| Formula | Symmetry | Case | Theory | Remark | Result |
|---|---|---|---|---|---|
| diamond (carbon) | - | substitutional N next to substitutional O, charge -1, atom: O with 2 C at 1.37 Å, part of the defect | PBEsol ΔSCF on r2SCAN geometries | such values missed their lab check | O 1s core-level shift with respect to the oxygen interstitial in the 0 charge state -1.28 eV |
| TiN(001)/a-Al₂O₃/TiN(001) MIM structure with 5.2 added oxygen atoms per nm² | - | O atom (bonded to 5 Ti at 2.06 to 2.27 Å; 0.1 Å from the defect's centre; in the electrode's outer plane) at an N vacancy (in the electrode's outer plane) in a stack | LAK ΔSCF on r2SCAN geometries | atoms' shifts narrowly missed their lab check; one small model of the interface; the stack has a lower, rebuilt form; includes a wider rearrangement of the stack; atoms move off their sites | XPS binding-energy shift of O 1s from the same atom's defect-free value 0.65 eV |
| amorphous InGaZnO4 of low density (4.75 g/cm³) | - | O atom (of a hydroxyl; neighbours Zn at 1.90 Å (which has 4 O), In at 2.12 Å (5 O); H at 0.992 Å; 0.99 Å from the defect) at interstitial H (charge -1; as a hydroxyl; nearest metals Zn at 2.5 Å, In at 2.7 Å, In at 2.7 Å, Ga at 2.9 Å and Ga at 3.6 Å) | LAK ΔSCF on r2SCAN geometries | a learned potential made the glass; it may ionize in a larger cell; metals trap two of the electrons, and in HSE06 such forms are almost never as stable as charge +1; without the cell's charged background, about 0.2 eV higher per unit of positive charge | ΔEB(O 1s) with respect to the pristine-film O average 0.74 eV |
| monoclinic hafnium oxide | P2₁/c, #14 | O-site F, charge -1, on the O site with 3 Hf at 2.04 to 2.14 Å, atom: O with 3 Hf at 2.02 to 2.12 Å, 2.7 Å from the defect | PBEsol ΔSCF on r2SCAN geometries | such values missed their lab check | O 1s binding energy shift with respect to the corresponding site in the pristine bulk -0.36 eV; O 1s binding energy minus its site-averaged value in the defect-free lattice -0.59 eV |
| amorphous In-Ga-Zn oxide (In:Ga:Zn = 1:3:6) | - | O atom (neighbours Ga at 1.87 Å (which has 4 O), Ga at 1.91 Å (4 O), Ga at 1.91 Å (4 O)), defect-free, quenched sample 3 | HSE06 ΔSCF on r2SCAN geometries | not checked against measurements; a learned potential made the glass | ΔEB(O 1s) with respect to the pristine-film O average 0.82 eV |
| non-crystalline In-Ga oxide of metal composition In:Ga = 1:5 | - | O atom (neighbours Ga at 1.86 Å (which has 4 O), Ga at 1.88 Å (5 O), Ga at 2.10 Å (5 O)), defect-free, melt-quenched sample 2 | r2SCAN ΔSCF | not checked against measurements; a learned potential made the glass | ΔEB(O 1s) with respect to the pristine-film O average -0.19 eV |
| α-cristobalite SiO2(101) with 4.9 single silanols per nm² | - | O atom (in Cl2HHfO2; bonded to H, O and Hf) of the adsorbed product of the step O-HfCl3* + H2O2 → O-HfCl2(OOH)* + HCl (earlier: HfCl4 binds at O-H and loses Cl as HCl), coverage 0.61 per nm² | HSE06 ΔSCF on r2SCAN+rVV10 geometries | not checked against measurements; the product may have lower forms; less sure, as electrons probably drifted into a level that the hole pulls down | O 1s core-level shift (CLS) referenced to the O with H and O as bonded neighbors in isolated gas-phase H₂O₂ 0.06 eV |
| alpha-alumina | - | Al-site Si next to a vacancy on the O sublattice, charge +1, atom: O with 1 Si at 1.80 Å and 3 Al at 1.89 to 2.06 Å, 1.8 Å from the defect | PBEsol ΔSCF on r2SCAN geometries | such values missed their lab check | O 1s BE shift vs. pristine crystal 0.55 eV |
| (101̄0)-oriented β-Si₃N₄ with surface concentrations of 4.5 × 10¹⁴ NH₂/cm² and 4.5 × 10¹⁴ NH/cm² | - | O atom (bonded to N and Si of the surface; accepting 2 H bonds from N) of reacted atomic O (turned into H2NO (with NH2 from the slab, on Si)), adsorbate coverage of 0.76 per nm² | r2SCAN ΔSCF on r2SCAN+rVV10 geometries | not checked against measurements; other products may be lower | O 1s core-level shift with respect to O bound to 2 H atoms in gaseous H₂O -3.03 eV; O 1s XPS shift due to initial-state effects, relative to O with 2 bonded H neighbors in H₂O vapor 0.06 eV; core-hole screening part of the O 1s CLS relative to O coordinated to 2 H in an isolated H₂O molecule -3.09 eV |
| amorphous InGaZnO_x (In/Ga/Zn molar ratio 1/1/2) | - | O atom (neighbours Ga at 1.91 Å (which has 5 O), Zn at 2.08 Å (4 O), Zn at 2.09 Å (4 O), In at 2.21 Å (6 O); 2.25 Å from the defect) at an O vacancy (charge +2; the missing O was bonded to 1 In, 1 Ga and 2 Zn; nearest metals Zn at 1.7 Å, In at 2.3 Å, Ga at 2.5 Å, Zn at 3.1 Å and Zn at 3.3 Å) | r2SCAN ΔSCF | not checked against measurements; a learned potential made the glass; includes a lasting rearrangement of the glass; without the cell's charged background, about 0.2 eV higher per unit of positive charge | ΔEB(O 1s) with respect to the pristine-film O average 0.22 eV |
| amorphous In-Ga-Zn oxide (In:Ga:Zn = 3:1:2) | - | O atom (of a hydroxyl; neighbours In at 2.17 Å (which has 5 O), In at 2.29 Å (5 O), In at 2.38 Å (5 O); H at 0.972 Å; 0.97 Å from the defect) at an O vacancy holding two H (charge +2; as one H on metal and a hydroxyl; the missing O was bonded to 4 In; nearest metals In at 2.0 Å, In at 2.2 Å, In at 2.3 Å, In at 2.5 Å and Ga at 3.5 Å) | HSE06 ΔSCF on r2SCAN geometries | a learned potential made the glass; includes a lasting rearrangement of the glass; without the cell's charged background, about 0.2 eV higher per unit of positive charge | ΔEB(O 1s) with respect to the pristine-film O average 2.17 eV |
| amorphous InGaZnO_x (In/Ga/Zn molar ratio 1/3/2) | - | O atom (neighbours Ga at 1.83 Å (which has 4 O), Zn at 1.92 Å (4 O), Zn at 1.92 Å (4 O); 3.5 Å from the defect) at an O vacancy (charge 0; the missing O was bonded to 2 In and 1 Ga; nearest metals Ga at 1.6 Å, In at 1.7 Å, In at 2.2 Å, Zn at 2.7 Å and Ga at 2.7 Å) | r2SCAN ΔSCF | not checked against measurements; a learned potential made the glass | ΔEB(O 1s) with respect to the pristine-film O average -0.32 eV |